{"compound": "corundum (alumina)", "system": "(Ga_Al + N_O) complex, spin-1/2 center with charge +2 and roughly C1 symmetry", "method": "HSE", "net unpaired spin on all aluminum atoms combined [electrons]": 0.02, "net unpaired spin on all gallium atoms combined [electrons]": 0.00, "net unpaired spin on all nitrogen atoms combined [electrons]": 0.73, "net unpaired spin on all oxygen atoms combined [electrons]": 0.24}
{"compound": "wurtzite AlN", "space_group": "P63mc", "system": "Ga on Al's site next to a vacancy of Al, charge -2, spin 1/2, about Cs symmetry", "method": "r²SCAN on HSE06 geometries", "net unpaired spin on all aluminum atoms combined [electrons]": 0.00, "net unpaired spin on all gallium atoms combined [electrons]": 0.00, "net unpaired spin on all nitrogen atoms combined [electrons]": 1.00}